Simulation summary

single Co adatom on Cu(111) with Mo in a quarter of its top layer
functional: r²SCAN+rVV10
remark: not checked against measurements; functionals disagree on its spin; the added element's arrangement is assumed
ΔE$_{hop}$, easy direction: 0.069 eV
E$_{exch}$, barrier for swapping with a top-layer atom: 0.534 eV

dissociation of adsorbed HCOOH to adsorbed HCO and OH on the Ru(0001) surface with C$_2$H$_5$ preadsorbed at a coverage of 4.9 nm⁻², surface cell area 1.02 nm²
functional: optB88-vdW//rev-vdW-DF2
remark: the same calculation in rev-vdW-DF2 missed its lab check on clean surfaces' barriers; the layer has a lower arrangement that the search missed; the search may have missed a lower arrangement of the layer; any barrier to entering the layer is left out
transition-state energy referenced to the vapor-phase reactant: -0.49 eV

an extra Mg atom in amorphous Ta3N5, charge +2, Fermi level at mid-gap, mean over cells' lowest sites
functional: DFT (r2SCAN)
remark: not checked against measurements; a learned potential made the glass; the glass settled further in some cells
solution energy with bulk magnesium as the reference state: -3.52 eV
E$_{sol}$ (ref. free Mg atom): -5.23 eV

In2O3 (Ia-3) with Br on 1.04% of the O sites (4.8×10²⁰ cm⁻³), periodic array of neutral dopants, at the undoped r2SCAN lattice, no spin-orbit coupling
functional: LAK on r²SCAN geometries
remark: not checked against measurements
zone-folding-corrected Fermi velocity ratio v$_F$(doped)/v$_F$(undoped band): 1
unfolded spectral weight at the Fermi level: 99 %
Br character of the band at the Fermi surface: 0.5 %
pre-doping band weight on the replaced atom at E$_F$: 0.4 %

α-cristobalite SiO$_2$(101) surface with 4.9 single silanol groups per nm², Mn atom (in HMnS; bonded to S, and to 2 O of the surface) of the adsorbed product of the step O-Mn(EtCp)* + H2S → O-Mn(SH)* + EtCpH (earlier: Mn(EtCp)2 binds at O-H and loses EtCp as EtCpH), coverage 0.61 × 10¹⁴ cm⁻²
functional: r²SCAN ΔSCF on r²SCAN+rVV10 geometries
remark: its lab check passed, but had no case like this; its calibration, in a metal, may not carry over; the product may have lower forms; less sure, as electrons probably drifted into a level that the hole pulls down; about the mean of a spin-split line; less sure for a transition metal in a compound
Mn 2p3/2 BE (vs. E$_{vac}$ of the adsorbate-free surface, one-point calibration to experiment): 646.92 eV

reaction CO2* → CO* + O* on Ni-terminated δ-Ni2Si(100) (axes b < a < c) precovered with 5.7 CO per nm², surface cell area 1.05 nm²
functional: RPBE//rev-vdW-DF2
remark: the layer rearranges into a higher form than its reference, and a lower one may exist; the reactant is unbound in this method, so this means little
activation energy from the adsorbed reactant: 1.06 eV

perovskite SrTiO3 with 4 Na for Sr and 4 Nb for Ti in 8 formula units, one quasi-random cell, stress-free, space group P1, pseudocubic axes a ≤ b ≤ c
functional: PBEsol on r²SCAN+rVV10 geometries
remark: not checked against measurements
mean Born dynamical charge of strontium in the a direction: 2.42 e
average Born effective charge of Sr along the b axis: 2.49 e
average Born effective charge of Sr along the c axis: 2.63 e
mean Born dynamical charge of sodium in the a direction: 1.13 e
average Born effective charge of Na along the b axis: 1.13 e
average Born effective charge of Na along the c axis: 1.12 e

H-terminated Si(001)-(2×1) under −1.5% in-plane strain, neutral Pb atom on Si's site, 2.29 nm² surface cell
functional: HSE06-D3(BJ)//r²SCAN+rVV10
remark: r2SCAN+rVV10 missed its lab check
E$_{seg}$, 9th → 1st (outermost) layer (negative if favorable): -0.12 eV
ΔE(9→2), negative when favorable: -0.20 eV
E(layer 3, between dimer rows) − E(layer 9): -0.27 eV
ΔE$_{seg}$ (L9 → L3, sub-dimer-row site), <0 favourable: 0.09 eV
E(layer 4, between dimer rows) − E(layer 9): -0.24 eV
segregation energy from the ninth to the fourth atomic layer (under a dimer row), negative if favourable: 0.20 eV

uncovered monoclinic ZrO$_2$ (-111), ligand transfer O* + PCl3 → O-PCl2* + Cl*, which hands Cl to a top Zr atom (originally bonded to 6 O), 1.33 nm² surface cell
functional: RPBE//r²SCAN+rVV10
remark: not checked against measurements; the ligand ends on another atom
ΔE$_{rxn}$ (separated reactants → product, most favourable site found): -1.06 eV

α-quartz GeO$_2$ [No. 152], vacant O site (Va$_\text{O}$), total magnetic moment 1 μB for q = +1 and 0 μB for q = 0, metastable configuration at q = 0
functional: DD-r²SCAN
remark: one charge is never the lowest (negative U); such values missed their lab check
Franck–Condon relaxation energy in charge state +1 after a vertical transition from charge state 0: 1.43 eV
Huang–Rhys factor for lattice relaxation after the charge-state change 0 → +1, evaluated in charge state +1: 53
effective phonon energy at charge +1, +1/0 configuration coordinate: 23 meV
Franck–Condon relaxation energy in charge state 0 after a vertical transition from charge state +1: 1.47 eV
Huang–Rhys factor for lattice relaxation after the charge-state change +1 → 0, evaluated in charge state 0: 51
effective phonon energy at charge 0, +1/0 configuration coordinate: 25 meV

zincblende ZnO with 12.5% La and 6.25% charge-compensating vacancies on the cation sublattice, relaxed lattice parameters and positions (zero stress), one Zn$_{39}$La$_6$O$_{48}$ SQS, no configurational averaging
functional: HSE06 on r²SCAN+rVV10 geometries
remark: not checked against measurements
valence band offset relative to the wurtzite phase (anion-aligned): -0.09 eV
ΔCBM vs. wurtzite, anion alignment: -0.09 eV

tetragonal ZrSiO$_4$ [No. 141], complex formed by a vacant O site and a N dopant on an O site (Va$_\text{O}$–N$_\text{O}$), charge 0, spin 1/2, about Cs symmetry, nucleus: Zr with 6 O at 2.07 to 2.27 Å and 1 N at 2.12 Å, 3.06 Å from the atom with the most spin
functional: PBEsol on HSE06 geometries
remark: this charge is never the stable one; the isotropic part lacks core polarization
axial hyperfine parameter b of ⁹¹Zr (defined by A∥ = a + 2b): -2.38 MHz

amorphous MoN with one added Bi atom, optimized from starting points in the largest free-volume pockets, avg. over sites
functional: DFT (r2SCAN)
remark: a learned potential made the glass
atoms-in-molecules (AIM) charge on Bi in its relaxed site: 0.27 e
Bader volume of Bi at its equilibrium site: 23.1 Å^3
Bi magnetic moment at the energy minimum: 0 μB
distance from Bi to its nearest neighbor at rest: 2.44 Å

reaction CH$_3$OH* → CH$_2$OH* + H* on Ir(211) precovered with 1.6 hfac per nm², 1.82 nm² cell, hfac: hexafluoroacetylacetonate
functional: harmonic transition-state theory on rev-vdW-DF2
remark: this method missed its lab check on clean surfaces' barriers
log10 k$_{fwd}$ (s⁻¹) at 200 °C: 7.6
log10 k$_{fwd}$ (s⁻¹) at 300 °C: 8.5
log10 k$_{fwd}$ (s⁻¹) at 400 °C: 9.1
log10 of the reverse rate constant in s⁻¹ at 300 °C, per site at unit coverages: 3.4

interstitial H near the interface of ZrO2/SiO2 on Si(001), 0.3 Å into the amorphous SiO2 from interface 4, the lower (001) face of Si against SiO2, bonded to 1 O at charge +1, bonded to 1 Si at charge -1
functional: DFT (r2SCAN)
remark: one site in one model; shallow levels aren't counted; its depth differs with its charge
q(E$_F$ = E$_{VBM}$), Si: 1 e
stable charge state at the Si CBM: -1 e

Mo [Im-3m], solute Sb on the (110) surface, unreconstructed, with the step along [1-11], on the vicinal (5 4 -1) surface with terraces 11.5 Å wide, one Sb per 8.1 Å of step
functional: RPBE on rescaled PBEsol geometries
remark: the same calculation in r2SCAN+rVV10 missed its lab check
step binding energy (most stable step site vs. most stable terrace site, positive if the step is favored): 0.49 eV
change in step energy per unit length on moving Sb from the terrace to the step: -59 meV/Å
log10 of the step-to-terrace site occupancy ratio (most stable site of each, dilute Boltzmann estimate at 25 °C): 8.3
log10 of the step-to-terrace site occupancy ratio (most stable site of each, dilute Boltzmann estimate at 200 °C): 5.2
log10 of the step-to-terrace site occupancy ratio (most stable site of each, dilute Boltzmann estimate at 400 °C): 3.7

non-crystalline Al$_2$O$_3$ carrying 7.2 OH per nm² of surface, F atom (in F5W; bonded to W) of the adsorbed product of the step O-H* + WF6 → O-WF5* + HF, coverage 0.90 × 10¹⁴ cm⁻²
functional: r²SCAN ΔSCF on r²SCAN+rVV10 geometries
remark: not checked against measurements; one small patch, and a learned potential made the glass; the surface is metastable, as it has a lower form; the product may have lower forms; less sure, as electrons probably drifted into a level that the hole pulls down
F 1s XPS chemical shift referenced to the F atom bonded to W in the free WF$_6$ molecule: -3.02 eV
screening contribution to the F 1s binding energy shift with respect to F bound to W in gaseous WF$_6$: -0.93 eV

hydroxylated m-HfO$_2$(001) (7.6 μ-OH per nm²), band of the O-H stretch of hydrogen-bonded OH bonded to two Hf (3 modes per cell) at the reacting site before the step O-H* + MoO2Cl2 → O-MoO2Cl* + HCl, cell area 1.1 nm²
functional: rev-vdW-DF2
mean bond length ⟨r⟩ of the stretching bonds: 0.995 Å

O3 adsorbed on fluorinated wurtzite ZnO(0001), with 5.6 bridging F per nm², coverage 0.92 per nm², intact
functional: r²SCAN+rVV10
remark: the gap nearly closes, so it's sensitive to the cell and method; the slab has an unscreened polarization field; a bond of the surface opens
minimum O-Zn distance between adsorbate O and surface Zn: 2.04 Å
largest O-O bond length change upon adsorption: 0.108 Å

Si(110) surface capped with one H per outermost atom and then modified by adding HF at an areal density of 3.2 nm⁻², recoil ejection of SiH2F from the surface, individual trajectory after a 5.3 eV surface-normal kick toward the vacuum on SiH$_2$F as a whole, linked to the slab by 1 Si–Si bond, its Si located 0.95 Å below the uppermost atom, 1.25 nm² cell at 0 K
functional: r²SCAN molecular dynamics
atomic-sphere magnetic moment of the SiH$_2$F group at t = 148.3 fs: 0.39 μB

amorphous Al$_2$O$_3$ film on amorphous In$_3$GaZn$_2$O$_8$, Zn atom (bonded to 3 O at 1.92 to 2.06 Å, 1 Zn at 2.44 Å and 1 In at 2.95 Å; 1.5 Å from the defect's centre; 5.4 Å into the amorphous In3GaZn2O8 from the interface) at an O vacancy (charge 0; 5.2 Å into the amorphous In3GaZn2O8 from the interface) in a stack
functional: PBEsol ΔSCF on HSE06 geometries
remark: atoms' shifts narrowly missed their lab check; one small model of the interface
Zn 2p chemical shift relative to the same atom in the absence of the defect: 0.12 eV
initial-state component of the Zn 2p CLS vs. the same atom in the defect-free cell: 0.83 eV
final-state relaxation contribution to the Zn 2p BE shift vs. the same atom with no defect: -0.71 eV

one Ar atom on free-standing monolayer 1H-MoS2 with two S vacancies, one in each face and as close as they can be, in its physisorption well
functional: r²SCAN+rVV10
distance from the midplane of the sheet: 4.05 Å
lateral distance from the defect center: 0.03 Å
atoms-in-molecules (Bader) charge of the argon atom: -0.01 e
nearest-neighbor distance from guest Ar to sheet Mo: 4.36 Å
nearest-neighbor distance from guest Ar to sheet S: 3.92 Å
maximum atomic displacement in the sheet: 0.00 Å

V_O near the a-Al$_2$O$_3$/β-Ga$_2$O$_3$(-201) interface, 6.0 Å into the β-Ga2O3 from interface 1, total charge +2, reaction: H in the O vacancy + H on a nearby anion → the vacancy + H2
functional: HISS
remark: one path at one site in one model; not checked against measurements
ΔE‡ (forward): 1.27 eV
activation energy of the reverse reaction: 0.64 eV
ΔE$_{rxn}$: 0.63 eV

orthorhombic-phase Hf$_{0.5}$Zr$_{0.5}$O$_2$ with TiN(111) top and bottom electrodes and 5.6 O atoms added per nm², Ti atom (bonded to 3 O at 2.04 to 2.20 Å and 3 N at 2.07 to 2.14 Å; bonded to the added O; in the electrode's outer plane that the polarization points away from) at interstitial O (1.5 Å into the orthorhombic Hf0.5Zr0.5O2 from the electrode's outer plane that the polarization points away from) in a stack
functional: DFT (r2SCAN)
remark: one small model of the interface; the oxide has a head-to-head domain wall; includes a wider rearrangement of the stack; atoms move off their sites
ground-state net Bader charge on the titanium atom: 1.85 e